## ordered AgI0.5Cl0.5 in #156
DD-RSH-CAM with spin-orbit coupling results
calculated energy band gap: 3.01 eV

## RbCuTiTe3 in #20
DFT (r2SCAN) results
calculated energy band gap: 0.91 eV

## La2Co2I in #194
r²SCAN+rVV10 results
calculated energy band gap: 0.00 eV

## KCuTe in #194
hybrid DFT (HSE06) results
calculated energy band gap: 1.66 eV

## RbScSe2 in #166
hybrid DFT (HSE06) results
calculated energy band gap: 2.29 eV

## Zn5Se4I2 in #115
optB86b-vdW results
calculated energy band gap: 1.43 eV

## MgGaBi3Te in #164
hybrid DFT (HSE06) results
calculated energy band gap: 0.00 eV

## PbTaSeS in #156
DFT (r2SCAN) results
calculated energy band gap: 0.00 eV

## kalsilite (KAlSiO4) in P63
hybrid DFT (HSE06) results
calculated energy band gap: 6.35 eV

## Li2BaP2 in #139
r²SCAN+rVV10 results
calculated energy band gap: 0.45 eV

## Tl2SnCl6 (thallium hexachlorostannate) in #225
DD-RSH-CAM with spin-orbit coupling results
calculated energy band gap: 4.56 eV

## Tc5ZnGa3Si6 in #2
DFT (r2SCAN) results
calculated energy band gap: 0.56 eV